Simulation summary

MeOH adsorbed on α-cristobalite SiO2(101) with 2.4 OSiMe3 and 2.4 OH per nm², non-dissociative adsorption, θ = 0.61 nm⁻² by RPBE-D3//r2SCAN+rVV10 (remark: not checked against measurements; one of several forms of this termination) → binding energy to the surface (negative if bound) -0.64 eV
MoO2Cl2 adsorbed on the hydroxylated monoclinic HfO2 (-111) surface (2.3 terminal OH/nm² and 2.3 bridging OH/nm²), non-dissociative adsorption, θ = 0.76 nm⁻² by rev-vdW-DF2//r2SCAN+rVV10 (remark: not checked against measurements) → binding energy to the surface (negative if bound) -1.90 eV
benzotriazole adsorbed on bare β-Mo2N(001), non-dissociative adsorption, θ = 0.69 nm⁻² by r2SCAN+rVV10 (remark: the surface is metastable, as it has a lower form) → shortest adsorbate–surface C–Mo distance 2.27 Å, shortest adsorbate–surface N–Mo distance 2.17 Å, largest N-N bond length change upon adsorption 0.153 Å, largest Δr(C–N) upon adsorption 0.078 Å, largest C-C bond length change upon adsorption 0.066 Å
the gas-phase dissociation SiMe2(NMe2)2⁺ → SiMe(NMe2)2⁺ + CH3 by ωB97M-V//ωB97X-D3(BJ) (remark: not checked against measurements) → 0 K dissociation energy 1.70 eV
Si, copper interstitial defect, charge state +1, free-carrier scattering neglected, defect concentration 1 × 10²⁰ cm⁻³ by r2SCAN + T-matrix and Boltzmann transport (remark: this method missed its lab check on dopants that give free carriers; rough, as an atom is too loosely held to be harmonic) → suppression of the phonon thermal conductivity at 300 K 50 %, defect contribution to the thermal resistivity at 300 K 6.1 m K/kW
In (single atom) / free-standing pristine 1L 1H-MoSe2, adatom at its binding site by r2SCAN+rVV10 → In Bader charge 0.66 e, shortest In–Se interatomic distance 2.96 Å
bare W(110), reaction Hf(NMe2)4 → C8H23HfN4* + H* (by C-H scission; Hf(NMe2)4 = tetrakis(dimethylamido)hafnium) at a full inhibitor layer of methanethiol (bound by MeSH → CH3S* + ½ H2; 8.1 per nm²), 1.48 nm² cell, gas at 10 Pa by transition-state theory on r2SCAN+rVV10 (remark: not checked against measurements; a product has no bond to the surface, and might desorb; with estimated vibrations) → log10(k_rev/s⁻¹) at 250 °C -3.0
strontium-doped Hf0.5Zr0.5O2, monoclinic P21/c polymorph, 6.25% cation-site substitution, 3.12% of O sites vacant as compensation, zero external stress, random alloy modelled by one Hf15Zr15Sr2O62 SQS by DFT-LDA (remark: not checked against measurements) → calculated band gap (counting any defect levels) 3.69 eV
gaseous LaH(vinyl)2⁺, doublet, rearranged, cation of: hydridodivinyllanthanum by ωB97X-D3(BJ) → smallest La–H separation 2.052 Å
gaseous MnI⁺, sextet, cation of: manganese monoiodide by ωB97X-D3(BJ) → zero point energy (ZPE) 0.020 eV, vibrational wavenumber in the harmonic approximation 317 cm⁻¹
bare Ru(0001) surface, F atom (bonded to C, and to Ru of the surface; F-C 1.48 Å, F-surface Ru 2.24 Å) of intact adsorbed hexafluorobutadiene, 0.99 nm⁻² coverage by RPBE ΔSCF on r2SCAN+rVV10 geometries (remark: its lab check passed, but had no case like this) → F 1s binding energy (referenced to the Fermi level, calibrated to one measured line) 685.14 eV
gas-phase dissociation SiCl(OMe)3⁺ → SiCl(OMe)2 + OCH3⁺ (rearranged) by ωB97M-V//ωB97X-D3(BJ) (remark: not checked against measurements) → 0 K dissociation energy 2.48 eV